Computed values

| formula | symmetry | case | theory | remark | result | measured |
|---|---|---|---|---|---|---|
| magnesium titanium nitride MgTiN2 | R-3m, No. 166 | - | Slack's formula on r²SCAN's elastic constants | - | κ_lat at room temperature from Slack's equation 135.6 W/m·K | - |
| lutetium indium sulfide LuInS3 | R-3, No. 148 | substitutional phosphorus on the sulfur site | the study of a defect (r²SCAN, against HSE06's band edges) | - | defect formation enthalpy at mid-gap E_F under the growth conditions most favourable to the defect 1.79 eV; acceptor PL peak energy 1.00 eV; classical capture barrier 0.51 eV | - |
| K2CdSiO4 | I-4, No. 82 | - | r2SCAN | - | energy gain upon hole self-trapping 0.88 eV; STH level depth 2.21 eV | - |
| SrAlBS4 | P4/nbm, No. 125 | - | PBE | - | atomic volume 21.6 Å3/atom | - |
| alpha-Fe | - | - | r2SCAN | - | net magnetic moment μ 2.65 Bohr magnetons per atom | saturation moment per atom = 2.2 μB (bcc) |
| cobalt actinium oxide CoAcO3 | Pm-3m, No. 221 | (211) face, different surface termination | r2SCAN | - | surface energy γ 1.75 J/m^2 | - |
| Sr2Ni3 intermetallic | P-3m1, No. 164 | - | PBE | - | atomic volume 25.5 Å3/atom | - |
| ordered NbO2Br0.5Cl0.5 | P-1, No. 2 | - | HSE06 | - | calculated minimum direct energy gap 2.73 eV | - |
| cation-first In4P3As-on-GaInAs2 heterojunction at a strain of +1% | - | - | PBEsol | - | absolute strain in the barrier layer 0.0335 % | - |
| B2 HfOs | - | - | r2SCAN | - | calculated VBM–CBM gap 0.00 eV | - |
| cubic Laves phase LaAl2 | - | - | r2SCAN | - | formation energy -0.54 eV/atom | formation enthalpy = -36 kcal/mol (298 K) |
| rubidium holmium aluminum carbide RbHo3Al10C10 | P-3m1, No. 164 | (0001) face | r2SCAN | 4f levels left out | ionization potential (semilocal DFT) 2.03 eV; electron affinity (semilocal DFT) 1.67 eV | - |